In2Se (space group C2/m); r2SCAN+rVV10; mean interband ε2 from 800 to 2500 nm: 19
Zr6As2S (space group C2/m); r2SCAN meta-GGA; mean interband ε2 from 800 to 2500 nm: 36
Ni2RhSi2 (space group C2/m); r2SCAN meta-GGA; mean interband ε2 from 800 to 2500 nm: 31
Rh4Zn3Sn (space group P4/mmm); r2SCAN meta-GGA; mean interband ε2 from 800 to 2500 nm: 17
Ba2Pt3Ga (space group Pmm2); r2SCAN meta-GGA; mean interband ε2 from 800 to 2500 nm: 20
Cu3Ag3Zn2 (space group Pm); r2SCAN meta-GGA; mean interband ε2 from 800 to 2500 nm: 24
La2SbS (space group P-3m1); r2SCAN+rVV10; mean interband ε2 from 800 to 2500 nm: 12
CuSe2 (space group P6_3/mmc); r2SCAN meta-GGA; mean interband ε2 from 800 to 2500 nm: 15
Y2ScAl3 (space group P4/mmm); r2SCAN meta-GGA; mean interband ε2 from 800 to 2500 nm: 24
PdPt3Ag2 (space group P-3m1); r2SCAN meta-GGA; mean interband ε2 from 800 to 2500 nm: 43
VSiAs (space group P4/nmm); r2SCAN meta-GGA; mean interband ε2 from 800 to 2500 nm: 18
Ru2VGe (space group P4/mmm); r2SCAN meta-GGA; mean interband ε2 from 800 to 2500 nm: 23
Ca2PdAs (space group P2_1/m); r2SCAN meta-GGA; mean interband ε2 from 800 to 2500 nm: 6.9
Ba3Rh8B6 (space group Fmmm); r2SCAN meta-GGA; mean interband ε2 from 800 to 2500 nm: 25
BaLaCu2Sb2 (space group P-3m1); r2SCAN+rVV10; mean interband ε2 from 800 to 2500 nm: 5.2
NiRhSi (space group Pnma); r2SCAN meta-GGA; mean interband ε2 from 800 to 2500 nm: 32